Q: What does r2SCAN give for Ga<sub>5</sub>La (space group I4/mmm)?
A: The principal EFG component V<sub>zz</sub> at the La site is 1.00 ×10²¹ V/m², the EFG asymmetry parameter η at the La site is 0.00, the absolute value of eQV_zz/h at the lanthanum nucleus is 4.96 MHz and the frequency of the uppermost La NQR line is 1.06 MHz.

Q: What does r2SCAN give for SrRhPtGe2 (space group I-4m2)?
A: The principal EFG component V<sub>zz</sub> at the Ge site is 5.02 ×10²¹ V/m², the EFG asymmetry parameter η at the Ge site is 0.50, the absolute value of eQV_zz/h at the germanium nucleus is 23.8 MHz and the frequency of the uppermost Ge NQR line is 3.88 MHz.

Q: What does r2SCAN give for FeMnTi<sub>2</sub> (space group P4/mmm)?
A: The principal EFG component V<sub>zz</sub> at the Ti site is -0.06 ×10²¹ V/m², the EFG asymmetry parameter η at the Ti site is 0.00, the absolute value of eQV_zz/h at the titanium nucleus is 0.357 MHz, the frequency of the uppermost Ti NQR line is 0.076 MHz, the principal EFG component V<sub>zz</sub> at the Mn site is 0.00 ×10²¹ V/m² and the principal EFG component V<sub>zz</sub> at the Fe site is 0.04 ×10²¹ V/m².

Q: What does r2SCAN give for Cu<sub>10</sub>HfSr (space group Pmmm)?
A: The principal EFG component V<sub>zz</sub> at the Sr site is 6.86 ×10²¹ V/m², the EFG asymmetry parameter η at the Sr site is 0.20, the absolute value of eQV_zz/h at the strontium nucleus is 50.6 MHz, the frequency of the uppermost Sr NQR line is 8.41 MHz, the principal EFG component V<sub>zz</sub> at the Hf site is 18.6 ×10²¹ V/m² and the EFG asymmetry parameter η at the Hf site is 0.48.

Task: estimate the r2SCAN+rVV10 result for C<sub>12</sub>H<sub>18</sub>BBrN<sub>3</sub>P (space group P-1).
Answer: principal EFG component V<sub>zz</sub> at the Br site 73.7 ×10²¹ V/m², EFG asymmetry parameter η at the Br site 0.08, absolute value of eQV_zz/h at the bromine nucleus 550 MHz and frequency of the uppermost Br NQR line 275 MHz

Q: What does r2SCAN give for F<sub>4</sub>LiSb (space group P2<sub>1</sub>3)?
A: The principal EFG component V<sub>zz</sub> at the Li site is -0.052 ×10²¹ V/m², the EFG asymmetry parameter η at the Li site is 0.00, the absolute value of eQV_zz/h at the lithium nucleus is 0.050 MHz, the frequency of the uppermost Li NQR line is 0.025 MHz, the principal EFG component V<sub>zz</sub> at the Sb site is -36.1 ×10²¹ V/m² and the EFG asymmetry parameter η at the Sb site is 0.00.

Q: What does r2SCAN give for Al<sub>16</sub>Ru<sub>7</sub>Zr<sub>6</sub> (space group Fm-3m)?
A: The principal EFG component V<sub>zz</sub> at the Zr site is 10.3 ×10²¹ V/m², the EFG asymmetry parameter η at the Zr site is 0.00, the absolute value of eQV_zz/h at the zirconium nucleus is 43.7 MHz and the frequency of the uppermost Zr NQR line is 13.1 MHz.

Q: What does r2SCAN+rVV10 give for KLuGeSe3 (space group P21/m)?
A: The principal EFG component V<sub>zz</sub> at the K site is -1.21 ×10²¹ V/m², the EFG asymmetry parameter η at the K site is 0.19, the absolute value of eQV_zz/h at the potassium nucleus is 1.77 MHz, the frequency of the uppermost K NQR line is 0.891 MHz, the principal EFG component V<sub>zz</sub> at the Lu site is -0.98 ×10²¹ V/m² and the EFG asymmetry parameter η at the Lu site is 0.63.

Task: estimate the r2SCAN result for Ca<sub>3</sub>PdZn<sub>3</sub> (space group C2/m).
Answer: principal EFG component V<sub>zz</sub> at the Pd site -3.20 ×10²¹ V/m², EFG asymmetry parameter η at the Pd site 0.31, absolute value of eQV_zz/h at the palladium nucleus 51.0 MHz and frequency of the uppermost Pd NQR line 15.0 MHz

Q: What does r2SCAN+rVV10 give for GdSSeTl (space group R3m)?
A: The principal EFG component V<sub>zz</sub> at the Tl site is -6.48 ×10²¹ V/m², the EFG asymmetry parameter η at the Tl site is 0.01, the principal EFG component V<sub>zz</sub> at the Gd site is 3.69 ×10²¹ V/m², the EFG asymmetry parameter η at the Gd site is 0.04, the absolute value of eQV_zz/h at the gadolinium nucleus is 113 MHz and the frequency of the uppermost Gd NQR line is 56.7 MHz.

Task: estimate the r2SCAN result for As<sub>2</sub>MnNiZr<sub>4</sub> (space group Pm).
Answer: principal EFG component V<sub>zz</sub> at the Mn site 3.93 ×10²¹ V/m², EFG asymmetry parameter η at the Mn site 0.16, absolute value of eQV_zz/h at the manganese nucleus 31.3 MHz, frequency of the uppermost Mn NQR line 9.35 MHz, principal EFG component V<sub>zz</sub> at the Ni site 2.87 ×10²¹ V/m² and EFG asymmetry parameter η at the Ni site 0.72

Q: What does r2SCAN give for BaGaMgPd (space group R3m)?
A: The principal EFG component V<sub>zz</sub> at the Ba site is -9.58 ×10²¹ V/m², the EFG asymmetry parameter η at the Ba site is 0.00, the absolute value of eQV_zz/h at the barium nucleus is 54.7 MHz, the frequency of the uppermost Ba NQR line is 27.3 MHz, the principal EFG component V<sub>zz</sub> at the Mg site is 2.94 ×10²¹ V/m² and the EFG asymmetry parameter η at the Mg site is 0.00.